Simulation summary

[DFT (r2SCAN)] ScMnCo₂ [Fm3̄m]: shear modulus = 72 GPa, Young modulus = 186 GPa
[DFT (r2SCAN)] CuBe₄ [I4/m]: shear modulus = 96 GPa, Young modulus = 235 GPa
[DFT (r2SCAN)] KCu₂Se₂ [I4/mmm]: shear modulus = 16 GPa, Young modulus = 42 GPa
[DFT (r2SCAN)] Sc₄Mg₉N₃ [R3̄m]: shear modulus = 40 GPa, Young modulus = 98 GPa
[DFT (r2SCAN)] RbGeSbO₅ [Pna2₁]: shear modulus = 49 GPa, Young modulus = 123 GPa
[r2SCAN+U] SrCu₁₀O₆ [P2₁/c]: shear modulus = 10 GPa, Young modulus = 29 GPa
[DFT (r2SCAN)] Ti₂MoC₂N [P3̄m1]: shear modulus = 204 GPa, Young modulus = 499 GPa
[DFT (r2SCAN)] V₄Mo [R3̄m]: shear modulus = 44 GPa, Young modulus = 122 GPa
[DFT (r2SCAN)] BaSrCrMoO₆ [F4̄3m]: shear modulus = 103 GPa, Young modulus = 258 GPa
[DFT (r2SCAN)] Sc3Si5 [P-62m]: shear modulus = 78 GPa, Young modulus = 187 GPa
[DFT (r2SCAN)] Ti₄RuOs₃ [R3̄m]: shear modulus = 138 GPa, Young modulus = 351 GPa
[r2SCAN+rVV10] AgHgInSe₃ [C222₁]: shear modulus = 12 GPa, Young modulus = 33 GPa